Calculated properties

Task: estimate the DFT-LDA result for epsilon-titanium hydride.
Answer: DOS near EF (about ±0.2 eV) 0.404 states/eV per atom

Q: What does PBE+SOC give for tetragonal TiNbRu2 [P4/mmm, tetragonal]?
A: The DOS near EF (about ±0.2 eV) is 0.754 states/eV per atom and the mean magnitude of the group velocity on the Fermi surface is 3.446 10⁵ m/s.

Task: estimate the vdW-DF2 result for orthorhombic WMoNSi [Pmm2, orthorhombic].
Answer: DOS near EF (about ±0.2 eV) 0.450 states/eV per atom and mean magnitude of the group velocity on the Fermi surface 3.420 10⁵ m/s

Task: estimate the DFT (PBE) result for CaPb3 [Pm-3m] (on the lattice of LaPb3).
Answer: DOS near EF (about ±0.2 eV) 0.387 states/eV per atom

Q: What does DFT-LDA give for cubic GeCoSi [F-43m, cubic]?
A: The DOS near EF (about ±0.2 eV) is 0.419 states/eV per atom and the mean magnitude of the group velocity on the Fermi surface is 6.653 10⁵ m/s.

Task: estimate the DFT (PBE) result for InAu2Sb [P-6m2].
Answer: DOS near EF (about ±0.2 eV) 0.363 states/eV per atom and mean magnitude of the group velocity on the Fermi surface 9.292 10⁵ m/s

Task: estimate the vdW-DF-C09 result for PtCuAl2 [P-6m2].
Answer: DOS near EF (about ±0.2 eV) 0.342 states/eV per atom

Task: estimate the DFT (PBE) result for beta-LiAl [Fd-3m].
Answer: DOS near EF (about ±0.2 eV) 0.179 states/eV per atom and mean magnitude of the group velocity on the Fermi surface 5.533 10⁵ m/s

Task: estimate the DFT-LDA result for trigonal RuTi2C2N [P-3m1, trigonal].
Answer: DOS near EF (about ±0.2 eV) 0.638 states/eV per atom

Q: What does DFT (r2SCAN) give for cubic Laves phase ZrZn2?
A: The DOS near EF (about ±0.2 eV) is 1.202 states/eV per atom.

Task: estimate the DFT (PBE) result for ZrWN [P3m1].
Answer: DOS near EF (about ±0.2 eV) 0.314 states/eV per atom and mean magnitude of the group velocity on the Fermi surface 6.277 10⁵ m/s

Task: estimate the DFT (PBE) result for D022 vanadium trialuminide (+3% [110] uniaxial strain) (remark: doubtful).
Answer: DOS near EF (about ±0.2 eV) 0.208 states/eV per atom

Task: estimate the DFT (PBEsol) result for cubic Laves phase YNi2 (remark: doubtful).
Answer: DOS near EF (about ±0.2 eV) 0.502 states/eV per atom

Task: estimate the DFT (PBEsol) result for trigonal CdZn2Sb2 [P-3m1, trigonal].
Answer: DOS near EF (about ±0.2 eV) 0.259 states/eV per atom, polycrystalline shear modulus in the Voigt-Reuss-Hill approximation 18.67 GPa, VRH Young's modulus 50.35 GPa, elastic stiffness constant C11 83.16 GPa, elastic stiffness constant C12 45.61 GPa and elastic stiffness constant C13 36.46 GPa

Task: estimate the DFT (PBE) result for AlB2-type scandium diboride [P6/mmm, hexagonal] (+0.8% (10-10) biaxial strain).
Answer: DOS near EF (about ±0.2 eV) 0.315 states/eV per atom, mean magnitude of the group velocity on the Fermi surface 5.913 10⁵ m/s, strain energy per atom 1.979 meV per atom and average in-plane stress (σxx + σyy)/2 (tensile > 0) 3.774 GPa

Q: What does GFN1-xTB (tight binding) give for Ge (germanium) (under 1.5 GPa pressure)?
A: The DOS near EF (about ±0.2 eV) is 0.027 states/eV per atom.

Task: estimate the DFT (PBEsol) result for hexagonal Na (sodium) [P63/mmc, hexagonal].
Answer: DOS near EF (about ±0.2 eV) 0.465 states/eV per atom, mean magnitude of the group velocity on the Fermi surface 10.60 10⁵ m/s, polycrystalline shear modulus in the Voigt-Reuss-Hill approximation 2.98 GPa, VRH Young's modulus 7.92 GPa, elastic stiffness constant C11 12.90 GPa and elastic stiffness constant C12 7.87 GPa
Experimentally, Na (bcc, Im-3m) has a shear modulus of 2.53 GPa (298 K) and a Young's modulus of 6.8 GPa.

Q: What does DFT (PBEsol) give for B2 YTl?
A: The DOS near EF (about ±0.2 eV) is 0.690 states/eV per atom, the mean magnitude of the group velocity on the Fermi surface is 3.636 10⁵ m/s, the polycrystalline shear modulus in the Voigt-Reuss-Hill approximation is 20.50 GPa, the VRH Young's modulus is 55.55 GPa, the elastic stiffness constant C11 is 74.44 GPa and the elastic stiffness constant C12 is 58.50 GPa.

Q: What does DFT (PBE) give for trigonal SnGe [P-3m1, trigonal]?
A: The DOS near EF (about ±0.2 eV) is 0.236 states/eV per atom and the mean magnitude of the group velocity on the Fermi surface is 4.045 10⁵ m/s.

Q: What does rev-vdW-DF2 give for Pt [Fm-3m]?
A: The DOS near EF (about ±0.2 eV) is 1.851 states/eV per atom, the mean magnitude of the group velocity on the Fermi surface is 4.125 10⁵ m/s, the directionally averaged bare plasma frequency is 8.655 eV and the direction-averaged ρλ is 3.527 10⁻¹⁶ Ω m².
As measured, Pt (Fm-3m) has a plasma energy of 5.1 eV.

Q: What does DFT (PBEsol) give for AlB2-type yttrium diboride [P6/mmm, hexagonal] (+2% [11-20] uniaxial strain)?
A: The DOS near EF (about ±0.2 eV) is 0.325 states/eV per atom, the mean magnitude of the group velocity on the Fermi surface is 6.011 10⁵ m/s, the directionally averaged bare plasma frequency is 5.175 eV, the direction-averaged ρλ is 11.62 10⁻¹⁶ Ω m², the strain energy per atom is 5.132 meV per atom and the σ (uniaxial, tension positive) is 6.846 GPa.

Q: What does DFT (PBE) give for gray tin (tin)?
A: The DOS near EF (about ±0.2 eV) is 0.063 states/eV per atom.

Q: What does DFT (PBE) give for AlB2-type zirconium diboride [P6/mmm, hexagonal] (-0.8% (11-20) biaxial strain)?
A: The DOS near EF (about ±0.2 eV) is 0.104 states/eV per atom, the strain energy per atom is 2.757 meV per atom and the average in-plane stress (σxx + σyy)/2 (tensile > 0) is -4.905 GPa.

Q: What does DFT (r2SCAN) give for IrCuAl2 [P-6m2]?
A: The DOS near EF (about ±0.2 eV) is 0.535 states/eV per atom.